Formula	Symmetry	System	Functional	Remark	Result
ordered Zr0.5Ti0.5C	R-3m, #166	Ti-site W, 25% W doping	DFT-PBEsol	-	DOS near EF (about ±0.4 eV) 0.261 states/eV per atom
Ni4Co2FeMn	Pmm2, #25	Co-site Cu (next to 2 Co, 2 Fe, 2 Mn and 6 Ni), 25% Cu doping	DFT-r2SCAN	-	DOS near EF (about ±0.4 eV) 0.656 states/eV per atom; near-EF spin polarization -52.47 %; net μ_spin per cell 23.49 μ_B; max. atomic spin moment ms 3.467 μ_B
Au5Sn	R32	neutral Au vacancy (next to 9 Au and 3 Sn), 24-atom cell	DFT-PBEsol	-	DOS near EF (about ±0.4 eV) 0.291 states/eV per atom
CoLiAs	P4/nmm, #129	neutral Co vacancy, 24-atom host supercell	WC	doubtful	DOS near EF (about ±0.4 eV) 0.579 states/eV per atom
Bi3Sr4	I-43d, #220	Bi-site Ge, 16.7% Ge doping	PBE+D3(BJ)	doubtful	DOS near EF (about ±0.4 eV) 0.677 states/eV per atom
Sn3Ge2Si	P3m1, #156	Si-site Sb, 1 in every 4 substituted	DFT (LDA)	-	DOS near EF (about ±0.4 eV) 0.202 states/eV per atom
Co2Pd	P-3m1	Ga substituting for Co, under -1% of biaxial strain in the (0001) plane ({111} on the underlying cubic axes), 5.56% Ga	DFT-PBEsol	doubtful: the average over energy may be far from the value at the Fermi level itself, and can even change the other way	DOS near EF (about ±0.4 eV) 0.997 states/eV per atom; near-EF spin polarization -56.49 %
AgK3	Pm-3m, #221	-	RPBE	-	DOS near EF (about ±0.4 eV) 0.504 states/eV per atom
MoNb3N4	Pmm2, #25	neutral Mo vacancy, 32-atom host supercell	DFT-PBE	-	DOS near EF (about ±0.4 eV) 0.220 states/eV per atom
Ti2NbMoN4	P-3m1	neutral Mo vacancy, 32-atom cell	DFT-r2SCAN	-	DOS near EF (about ±0.4 eV) 0.605 states/eV per atom
Nb2ZrHf2S10	P1, #1	neutral Hf on the Nb site (site 1 of 2), 30-atom host supercell	DFT-r2SCAN	-	DOS near EF (about ±0.4 eV) 0.233 states/eV per atom
Al5CuMo2	P4/mmm, #123	neutral Al on the Mo site (next to 12 Al), 32-atom host supercell	DFT-PBE	-	DOS near EF (about ±0.4 eV) 0.296 states/eV per atom
ThCr2Si2-type Pd2BaAs2	-	Ba-site Sr, 1 in every 5 substituted	r2SCAN+rVV10	-	DOS near EF (about ±0.4 eV) 0.446 states/eV per atom
NiAuO2	P-4m2, #115	O-site Cl (next to 4 Ni), 6.25% Cl doping	BLYP	-	DOS near EF (about ±0.4 eV) 0.654 states/eV per atom
Ta2ZrC3	P-3m1, #164	-	DFT (LDA)	-	DOS near EF (about ±0.4 eV) 0.295 states/eV per atom
MoTiS2Se2	P3m1, #156	Se-site Sb (next to 3 Ti), 1 in every 8 substituted	r2SCAN+D3(BJ)	-	DOS near EF (about ±0.4 eV) 0.309 states/eV per atom